Calculated properties

Compound; Symmetry; System; Method; Bulk modulus K [GPa]; measured
rhombohedral Rb5CuP2; R-3m; -; r2SCAN+rVV10; 21; -
trigonal HgTlSi7As; P3m1; -; r2SCAN+rVV10; 42; -
Mg2Ni3O6(OH)4; P1; no spin; r²SCAN; 155; -
tetragonal NdSF; P4/nmm; -; GGA-PBE; 98; -
trigonal CsKAu3As2; P-3m1; -; r2SCAN+rVV10; 21; -
NaReO4; P-43m; -; GGA-PBE; 25; -
monoclinic Al(HF2)F2; C2/m; -; r²SCAN; 51; -
orthorhombic MnSiB; Pmn21; -; GGA-PBE; 200; -
UPS; P4/nmm; -; r2SCAN+rVV10; 97; -
hexagonal Re3Os4Pd; P-6m2; spin-paired calculation; r²SCAN; 386; -
ilmenite-type LiNbO3; -; -; r2SCAN+rVV10; 95; LiNbO3 (trigonal, R3c): bulk modulus = 117.38 GPa (single crystal, 298 K, Hill average of single-crystal constants, adiabatic, ultrasonic pulse)
hexagonal TiBeGe; P63/mmc; -; r²SCAN; 133; -